DFT results

When F (fluorine) (R-3m, rhombohedral) (at a pressure of 6 GPa) is calculated with rVV10 (remark: doubtful: two programs disagree under rVV10), the reciprocal of the direction-averaged inverse hole effective mass is 2.378 m_e.